| formula | symmetry | theory | result |
|---|---|---|---|
| Ag4Ga | Fdd2 | r²SCAN | mean Bader charge (Ag) -0.07 e; mean Bader charge (Ga) 0.29 e |
| Zr2AuZn | No. 123 | r²SCAN | mean Bader charge (Zr) 1.23 e; mean Bader charge (Au) -1.37 e; mean Bader charge (Zn) -1.08 e |
| Ga2P3O9F3 | No. 176 | r²SCAN | mean Bader charge (Ga) 2.15 e; mean Bader charge (P) 3.93 e; mean Bader charge (O) -1.51 e; mean Bader charge (F) -0.82 e |
| Ni9SiSb2 | No. 123 | r²SCAN | mean Bader charge (Ni) -0.12 e; mean Bader charge (Si) 0.41 e; mean Bader charge (Sb) 0.33 e |
| Zr4In3Al | No. 123 | r²SCAN | mean Bader charge (Zr) 0.84 e; mean Bader charge (In) -0.85 e; mean Bader charge (Al) -0.83 e |
| Sr4Pd4Al | No. 86 | r²SCAN | mean Bader charge (Sr) 1.29 e; mean Bader charge (Pd) -1.67 e; mean Bader charge (Al) 1.49 e |
| Y2MgIr | No. 123 | r²SCAN | mean Bader charge (Y) 1.47 e; mean Bader charge (Mg) -0.45 e; mean Bader charge (Ir) -2.49 e |
| La8Si5Sb | No. 82 | r²SCAN | mean Bader charge (La) 1.38 e; mean Bader charge (Si) -1.88 e; mean Bader charge (Sb) -1.67 e |
| Hf4NiCuP2 | Pm | r²SCAN | mean Bader charge (Hf) 1.50 e; mean Bader charge (Ni) -1.39 e; mean Bader charge (Cu) -1.24 e; mean Bader charge (P) -1.68 e |
| Mg3In6Ga2 | No. 139 | r²SCAN | mean Bader charge (Mg) 1.48 e; mean Bader charge (In) -0.43 e; mean Bader charge (Ga) -0.94 e |
| AuRhSe2 | No. 166 | r²SCAN | mean Bader charge (Au) 0.04 e; mean Bader charge (Rh) 0.38 e; mean Bader charge (Se) -0.21 e |
| Cs2KP | No. 194 | r2SCAN+rVV10 | mean Bader charge (Cs) 0.61 e; mean Bader charge (K) 0.71 e; mean Bader charge (P) -1.93 e |
| C11H9Cl2N3O | No. 2 | r2SCAN+rVV10 | mean Bader charge (C) 0.36 e; mean Bader charge (H) 0.07 e; mean Bader charge (O) -1.17 e; mean Bader charge (N) -1.00 e; mean Bader charge (Cl) -0.22 e |
| La3BSe6 | Cmc21 | r2SCAN+rVV10 | mean Bader charge (La) 1.85 e; mean Bader charge (B) 0.83 e; mean Bader charge (Se) -1.06 e |
| LaNbO4 (lanthanum orthoniobate) | No. 141 | r²SCAN | mean Bader charge (La) 2.26 e; mean Bader charge (Nb) 2.67 e; mean Bader charge (O) -1.23 e |
| TlFe2SnO6 | No. 1 | r2SCAN+U | mean Bader charge (Tl) 1.61 e; mean Bader charge (Fe) 1.70 e; mean Bader charge (Sn) 2.52 e; mean Bader charge (O) -1.25 e |
| CuAgZn5 | No. 123 | r²SCAN | mean Bader charge (Cu) -0.35 e; mean Bader charge (Ag) -0.30 e; mean Bader charge (Zn) 0.13 e |
| Ba8As5Te | No. 82 | r2SCAN+rVV10 | mean Bader charge (Ba) 1.28 e; mean Bader charge (As) -1.77 e; mean Bader charge (Te) -1.40 e |
| La2Ru12As7 | No. 174 | r²SCAN | mean Bader charge (La) 1.53 e; mean Bader charge (Ru) -0.13 e; mean Bader charge (As) -0.21 e |
| Hf6FeIn2 | No. 189 | r²SCAN | mean Bader charge (Hf) 0.87 e; mean Bader charge (Fe) -2.25 e; mean Bader charge (In) -1.48 e |
| BaAuP | Cmcm | r2SCAN+rVV10 | mean Bader charge (Ba) 1.38 e; mean Bader charge (Au) -0.47 e; mean Bader charge (P) -0.91 e |
| hafnium indium carbide MAX phase | - | r²SCAN | mean Bader charge (Hf) 1.62 e; mean Bader charge (In) -0.93 e; mean Bader charge (C) -2.31 e |
| Fr2Be3S4 | No. 72 | r²SCAN | mean Bader charge (Fr) 0.81 e; mean Bader charge (Be) 1.68 e; mean Bader charge (S) -1.66 e |
| Sr4NiRh3O12 | No. 229 | r2SCAN+U | mean Bader charge (Sr) 1.65 e; mean Bader charge (Ni) 1.42 e; mean Bader charge (Rh) 1.78 e; mean Bader charge (O) -1.11 e |